{"compound": "Na2YBiSe4", "space_group": "P2/m, No. 10", "method": "MACE-MPA-0 (machine-learned potential)", "lowest zone-centre optic mode frequency (negative when imaginary) [cm-1]": 51.33}
{"compound": "LiAgGa2Te4", "space_group": "I-4, No. 82", "system": "+3.6% axial strain in the [110] direction", "method": "PET-OMat-S (machine-learned potential)", "lowest zone-centre optic mode frequency (negative when imaginary) [cm-1]": 35.36}
{"compound": "ZrS3", "space_group": "P21/m", "system": "+1.5% uniaxial strain along [100]", "method": "rev-vdW-DF2", "lowest zone-centre optic mode frequency (negative when imaginary) [cm-1]": 77.91}
{"compound": "RaAg2Cl6", "space_group": "Immm, No. 71", "method": "HSE", "remark": "doubtful: it relaxed to a cell whose proportions differ from the given one's by over 8%", "lowest zone-centre optic mode frequency (negative when imaginary) [cm-1]": 21.57}
{"compound": "Pb5C4Ge", "space_group": "I-4m2, No. 119", "system": "(001) in-plane biaxial strain of +1%", "method": "GGA-PBEsol", "lowest zone-centre optic mode frequency (negative when imaginary) [cm-1]": 29.22}
{"compound": "CdZnSSe", "space_group": "P-4m2, No. 115", "method": "GGA-PBEsol", "lowest zone-centre optic mode frequency (negative when imaginary) [cm-1]": 45.19}
{"compound": "Pt2HfGe2", "space_group": "I4/mmm, No. 139", "method": "PET-OMat-S (machine-learned potential)", "remark": "doubtful: it relaxed to a cell whose proportions differ from the given one's by over 8%", "lowest zone-centre optic mode frequency (negative when imaginary) [cm-1]": -82.24}
{"compound": "V6IrAu", "space_group": "Pm-3, No. 200", "method": "HSE", "lowest zone-centre optic mode frequency (negative when imaginary) [cm-1]": 112.3}